Within DFT-r2SCAN, an In atom (bonded to 6 O; to 5 O without the defect; 3.25 Å from the defect) at interstitial H (charge -1; as a hydroxyl; nearest metals Ga at 2.6 Å, Ga at 2.7 Å, Zn at 2.8 Å, In at 2.9 Å and In at 3.0 Å) in low-density a-InGaZnO4 (ρ = 5.53 g/cm³) (remark: not checked against measurements; a learned potential made the glass; metals trap two of the electrons, and in HSE06 such forms are almost never as stable as charge +1; includes a lasting rearrangement of the glass; without the cell's charged background, about 0.2 eV higher per unit of positive charge; with the core hole its sign may differ) is found to have an In 1s XPS binding energy shift (initial-state approximation) referenced to the mean of all In sites in the defect-free film of -0.06 eV and an initial-state In 1s core-level shift (CLS) from the same atom's binding energy in the pristine structure of -0.12 eV.